crystal	symmetry	case	method	remark	result
monoclinic YAl3N4	Cm, monoclinic	-	DFT (r2SCAN)	-	density 3.84 g/cm³; energy above competing phases 279 meV/atom; cohesive energy 5.70 eV/atom
monoclinic Sc3InS6	C2/c, monoclinic	temperature: 600, bands: hse06, carriers: holes, doping: 19	AMSET without the carriers' screening of phonons (r2SCAN's bands fitted to HSE06's, with spin-orbit coupling)	-	mobility of holes at 600 K by AMSET 5 cm²/(V s); mobility of holes at 600 K by AMSET along the second-best axis 4 cm²/(V s); share of polar phonons in the pure crystal's scattering of holes at 600 K 97 %; rate at which polar phonons scatter holes in the pure crystal at 600 K 273.6 per ps; mobility with 10¹⁹ holes per cm³ at 600 K by AMSET 5 cm²/(V s); conductivity with 10¹⁹ holes per cm³ at 600 K by AMSET 8 S/cm
NaAg4Ga2	P42/mnm	-	DFT (r2SCAN)	-	bulk modulus 69 GPa
cubic La2Pd2O7	Fd-3m, cubic	-	hybrid DFT (HSE06)	-	calculated band gap 2.04 eV
CdZn3O4	P-43m	temperature: 300, mass of: Cd, mass: 24.3	Boltzmann equation in the hybrid HSE06, with Cd's mass set to 24.3	-	share of the lattice thermal conductivity that is tunnelling between modes at 300 K by the Boltzmann equation in HSE06, with one element's mass changed 1.35 %; share of the heat-carrying phonons' scattering that is by four-phonon collisions at 300 K by the Boltzmann equation in HSE06, with one element's mass changed 9.5 %; free path beyond which half of the heat is carried at 300 K by the Boltzmann equation in HSE06, with one element's mass changed 114.2 nm; lattice thermal conductivity along a at 300 K by the Boltzmann equation in HSE06, with one element's mass changed 27.31 W/(m K); lattice thermal conductivity along b at 300 K by the Boltzmann equation in HSE06, with one element's mass changed 27.31 W/(m K); lattice thermal conductivity along c at 300 K by the Boltzmann equation in HSE06, with one element's mass changed 27.31 W/(m K)
tetragonal Zr3SiO8	I-42m, tetragonal	-	DFT-LDA	-	shear modulus 53 GPa; Young's modulus 147 GPa
orthorhombic K4NaTa5O15	Pmm2, orthorhombic	-	r2SCANh	-	calculated band gap 3.50 eV
monoclinic Ag2BeSiS4	Pc, monoclinic	-	r2SCAN+rVV10	-	volume 19.0 Å³ per atom
monoclinic Dy3CS2	C2/m, monoclinic	spin-orbit: if heavy	DFT (r2SCAN)	-	logarithmic mean energy of the phonons that couple in r2SCAN, with any correction for spin-orbit coupling 21.0 meV; product of λ and the phonons' mean square energy 313 meV²
TeSe2	P-3m1	(0001) surface	r2SCAN+rVV10	-	surface energy 0.18 J/m²
hexagonal Li2BaPb3	P6/mmm, hexagonal	-	DFT (r2SCAN)	-	magnetic moment 0.00 μB per atom
orthorhombic YCuSn2	Cmcm, orthorhombic	-	DFT (r2SCAN)	-	volume 22.8 Å³ per atom
monoclinic Sr2TiO(AsO4)2	P2_1/c, monoclinic	-	hybrid DFT (HSE06)	-	calculated band gap 5.01 eV
ZrTaN	P4/nmm	-	Eliashberg theory (on r2SCAN's linear response, with PBEsol's spin-orbit correction)	-	coherence length without defects in r2SCAN, with any correction for spin-orbit coupling 233 nm; product of λ and the phonons' mean square energy in r2SCAN, with any correction for spin-orbit coupling 578 meV²; logarithmic mean energy of the phonons that couple in r2SCAN, with any correction for spin-orbit coupling 22.6 meV
cubic Zn4OTe3	P-43m, cubic	start: HSE06	G0W0@HSE06	-	least direct gap by G0W0 from HSE06 0.83 eV; excess of the least direct gap over the band gap by G0W0 from HSE06 0.00 eV
hexagonal ScAlCO	P6_3mc, hexagonal	-	optB86b-vdW	-	formation energy -1.86 eV per atom
tetragonal MgZnGa2	P4/mmm, tetragonal	-	DFT (r2SCAN)	-	logarithmic mean energy of the phonons that couple in r2SCAN 11.0 meV; London penetration depth without defects in r2SCAN 25 nm; coherence length without defects in r2SCAN 363 nm; spread of the superconducting gap over the Fermi surface in r2SCAN 29 %; product of λ and the phonons' mean square energy 138.3 meV²
orthorhombic LuNiO3	-	(010) slab	DFT (r2SCAN)	-	surface energy 1.62 J/m²
trigonal CaBeO2	P3_121, trigonal	(02-21) slab	DFT (r2SCAN)	-	surface energy 1.42 J/m²
orthorhombic CuCdAlS3	C222_1, orthorhombic	-	DFT (r2SCAN)	-	formation energy -0.90 eV per atom
RbBiZnTe3	Cmcm	-	r2SCAN+rVV10	-	bulk modulus 23 GPa
layered hexagonal MgMoN2	-	-	r2SCAN+rVV10	-	calculated least direct gap 1.79 eV
rhombohedral InGeTe3	R-3, rhombohedral	carriers: electrons	hybrid DFT (HSE06)	-	least vertical distance from the electrons' band to the next, near its edge, in HSE06, up to 5 eV 0.41 eV
AgCd2AlS4	Cm	-	hybrid DFT (HSE06)	with a line 97% as strong at 461 cm⁻¹	frequency of the strongest infrared line in HSE06 404 cm⁻¹
rhombohedral BaNb2O3(PO4)2	R-3c, rhombohedral	-	hybrid DFT (HSE06)	-	formation energy -2.75 eV per atom
tetragonal Pb9TiO11	P4, tetragonal	-	r2SCAN+rVV10	-	calculated band gap 1.98 eV
orthorhombic NaCuSe2	Pnnm, orthorhombic	-	strained cells' stresses (r2SCAN+rVV10)	-	longitudinal modulus, as AMSET was given it 55 GPa
SrPrAl3O7	Cmm2	-	hybrid DFT (HSE06)	4f levels left out	calculated band gap 5.97 eV
Ti4N5	I4/m	-	r2SCAN+rVV10	-	formation energy -1.81 eV per atom
orthorhombic Ba2Y2O5	Pbam, orthorhombic	-	DFT (r2SCAN)	-	calculated least direct gap 3.43 eV
Zr3Ga3C	Fd-3m	-	DFT (r2SCAN)	-	magnetic moment 0.00 μB per atom
cubic PdAl	P2_13, cubic	-	Meep, on r2SCAN	-	wire-grid extinction ratio at 365 nm 28.8 dB; wire-grid transmittance at 365 nm 66 %